Calculated properties

orthorhombic BaSrSi₄ in C222₁, (110) surface plane, thickness t = 6.7 Å; DFT (r2SCAN); vacuum work function 3.32 eV
rhombohedral MgZnSe₂ in R3m, point defect Al_Zn, site fraction 1/7; DFT-PBE; substitution energy 0.83 eV
GaP, (110) surface plane, thickness t = 7.7 Å; DFT (r2SCAN); electron affinity 4.11 eV; vs measured: electron affinity 3.45 eV (single crystal, (110) face, cleaved surface, approximate preliminary value, photoemission)
orthorhombic MnFe₂Pt₃Ni₆ in Pmm2, point defect Li_Ni (site 1 of 6), 16.7% Li substitution; vdW-DF-cx; electronic density of states near the Fermi level (within about 0.4 eV) 0.808 states/eV per atom; spin polarization near the Fermi level -26.23 %; M_tot per cell 13.3 μ_B; max. atomic spin moment m_s 3.463 μ_B
NbReS₄, point defect Ta_Nb in a sheet, 16.7% Ta substitution; DFT-PBEsol; computed largest eigenvalue gap in the neighborhood of the Fermi level 1.406 eV; computed energy gap between occupied and unoccupied states 1.406 eV
monoclinic Pb₅S₄Te in C2/m, (010) surface plane, thickness t = 8.6 Å; DFT-PBE; electron affinity 3.43 eV
monoclinic MgZn₃S₃Se in Pm; PET-OMat-S (machine-learned potential); heat of formation -0.93 eV per atom
rhombohedral In₂O₃, (0001) surface plane, thickness t = 4.9 Å; DFT (r2SCAN); IP 5.69 eV; vs measured: In2O3 (Ia-3): ionisation energy 8.15 eV